First-principles data

lithium indium diselenide [R-3m] by r2SCAN → Fröhlich energy-loss rate per hot electron 2.609 eV/ps, inverse polar-phonon emission rate of hot electrons 8.7 fs, hot-electron effective mass 0.411 m_e, power loss per hot hole to polar phonons 4.473 eV/ps, hot-hole Fröhlich scattering time for phonon emission 5.1 fs, hot-hole effective mass 0.866 m_e
TaNaS<sub>2</sub> [P6<sub>3</sub>/mmc] by r2SCAN → Fröhlich energy-loss rate per hot electron 0.396 eV/ps, inverse polar-phonon emission rate of hot electrons 52.5 fs, hot-electron effective mass 0.569 m_e, power loss per hot hole to polar phonons 0.422 eV/ps, hot-hole Fröhlich scattering time for phonon emission 49.4 fs, hot-hole effective mass 0.641 m_e
HfBaN<sub>2</sub> [P4/nmm] by r²SCAN+rVV10 → Fröhlich energy-loss rate per hot electron 9.233 eV/ps, inverse polar-phonon emission rate of hot electrons 6.3 fs, hot-electron effective mass 0.391 m_e, Pekar factor 1/ε<sub>∞</sub> − 1/ε_0 for hot-carrier cooling 0.1144
β-gallium oxyhydroxide by r2SCAN → Fröhlich energy-loss rate per hot electron 15.730 eV/ps, inverse polar-phonon emission rate of hot electrons 4.7 fs, hot-electron effective mass 0.327 m_e, Pekar factor 1/ε<sub>∞</sub> − 1/ε_0 for hot-carrier cooling 0.1894